Compound & Symmetry & System & Theory & Remark & Result \\
\hline
GeBi$_{2}$Te$_{4}$ & No. 166 & - & mBJ & - & hole mass (harmonic mean over directions) 0.186 m_e \\
Hg$_{3}$Zn$_{2}$STe$_{4}$ & No. 160 & - & HSE & doubtful: the gap is so narrow that the bands may be inverted & hole mass (harmonic mean over directions) 0.093 m_e \\
C$_{12}$H$_{12}$N$_{2}$Te$_{2}$ & No. 2 & at 6 GPa & r2SCAN+D3(BJ) & - & hole mass (harmonic mean over directions) 0.798 m_e \\
BaSrCl$_{4}$ (barium strontium chloride) & No. 123 & - & PBEsol+D3 & doubtful & hole mass (harmonic mean over directions) 1.049 m_e \\
CaOF & C2/m & - & PBEsol+D3 & doubtful & hole mass (harmonic mean over directions) 7.761 m_e \\
CSe$_{2}$ & No. 136 & at 2 GPa & DFT-LDA & doubtful & hole mass (harmonic mean over directions) 0.536 m_e \\
Mn$_{2}$RuC$_{6}$As$_{6}$ & No. 162 & - & GGA-PBEsol & not the ground state; doubtful: the gap is so narrow that the bands may be inverted & hole mass (harmonic mean over directions) 1.306 m_e \\
NaAgMnTe$_{2}$ (sodium silver manganese telluride) & No. 8 & - & r²SCAN & - & hole mass (harmonic mean over directions) 0.362 m_e; largest spin moment on one atom 4.352 μB \\
InAlWO6 & P-31c & -2.4% biaxial strain parallel to (11-20) & GGA-PBEsol & doubtful & hole mass (harmonic mean over directions) 1.612 m_e \\
IrPTe & No. 14 & - & GGA-PBEsol & - & hole mass (harmonic mean over directions) 0.351 m_e; shear modulus (Hill average) 92.82 GPa; Young's modulus (Hill average) 233.6 GPa; Poisson's ratio (Hill average) 0.258; longitudinal speed of sound in a polycrystal 5.277 km/s \\
LiLuO$_{2}$ (lithium lutetium oxide) & No. 141 & -0.75% equibiaxial strain in (110) & GGA-PBEsol & - & hole mass (harmonic mean over directions) 0.883 m_e; energy relative to the unstrained cell 1.026 meV/atom; mean in-plane stress, positive in tension -1.595 GPa \\
ilmenite-type ZnSiO$_{3}$ & No. 148 & (10-10) biaxial strain, ε$_{∥}$ = +2%, ε$_{⊥}$ = 0 & HSE & doubtful & hole mass (harmonic mean over directions) 1.614 m_e \\
TlNbOBr$_{4}$ & No. 5 & +1.6% equibiaxial strain in (010) & rev-vdW-DF2 & - & hole mass (harmonic mean over directions) 0.576 m_e; energy relative to the unstrained cell 1.320 meV/atom; mean in-plane stress, positive in tension 0.544 GPa \\
Nb-Co-Ga-Bi compound Nb$_{2}$Co$_{2}$GaBi & No. 122 & - & r²SCAN & doubtful & hole mass (harmonic mean over directions) 0.807 m_e \\
SiSb$_{4}$Se$_{7}$ & No. 164 & - & BEEF-vdW & - & hole mass (harmonic mean over directions) 0.674 m_e; shear modulus (Hill average) 12.39 GPa; Young's modulus (Hill average) 30.07 GPa; elastic constant C11 73.13 GPa; elastic constant C12 17.84 GPa \\
LN-type ZnSnO$_{3}$ & - & -0.75% equibiaxial strain in (11-20) & BEEF-vdW & doubtful & hole mass (harmonic mean over directions) 3.012 m_e \\
GeCl$_{2}$F$_{3}$I & No. 64 & at 0.5 GPa & rVV10 & - & hole mass (harmonic mean over directions) 1.240 m_e \\
SrPb$_{2}$Te$_{3}$ (strontium lead telluride) & No. 164 & - & r²SCAN & - & hole mass (harmonic mean over directions) 0.267 m_e; shear modulus (Hill average) 23.60 GPa; Young's modulus (Hill average) 59.07 GPa; elastic constant C11 68.91 GPa; elastic constant C12 18.94 GPa \\
Ge$_{3}$SeTe$_{2}$ & No. 156 & - & DFT-LDA & - & hole mass (harmonic mean over directions) 0.065 m_e \\
ScInS$_{3}$ (scandium indium sulfide) & No. 10 & - & r²SCAN & - & hole mass (harmonic mean over directions) 1.188 m_e \\
C$_{9}$H$_{11}$ClN$_{2}$O & No. 2 & at 1.5 GPa & SCAN+rVV10 & doubtful & hole mass (harmonic mean over directions) 1.667 m_e \\
CaPbAl2O5 & Cm & - & MGGAC & doubtful & hole mass (harmonic mean over directions) 1.269 m_e \\
CsRbH2Cl4 & I422 & - & GGA-PBEsol & doubtful & hole mass (harmonic mean over directions) 1.333 m_e \\
GaTaO$_{4}$ (gallium tantalum oxide) & No. 12 & - & SCAN & - & hole mass (harmonic mean over directions) 2.670 m_e \\
HgZn$_{6}$Se$_{7}$ (mercury zinc selenide) & No. 160 & - & vdW-DF & - & hole mass (harmonic mean over directions) 0.314 m_e \\
Na$_{2}$ZnF$_{4}$ (sodium zinc fluoride) & No. 139 & - & SG4 & - & hole mass (harmonic mean over directions) 1.223 m_e \\
Zr$_{4}$Rh$_{4}$SbAs$_{3}$ & No. 215 & - & GLLB-SC & - & hole mass (harmonic mean over directions) 0.349 m_e \\
Sr$_{2}$LuBiO$_{6}$ (strontium lutetium bismuth oxide) & No. 12 & - & r²SCAN & doubtful & hole mass (harmonic mean over directions) 1.279 m_e \\
NaLaIn2I6 & R3 & - & SCAN & - & hole mass (harmonic mean over directions) 1.315 m_e \\
Rb$_{2}$NaSbO$_{4}$ & No. 82 & - & r²SCAN & doubtful & hole mass (harmonic mean over directions) 7.727 m_e \\
InAl$_{3}$P$_{3}$Sb & No. 25 & uniaxially strained by -1% along [001] & r²SCAN & doubtful & hole mass (harmonic mean over directions) 0.289 m_e \\
La$_{2}$ScAlO$_{6}$ (lanthanum scandium aluminum oxide) & No. 12 & - & SCAN & - & hole mass (harmonic mean over directions) 1.462 m_e \\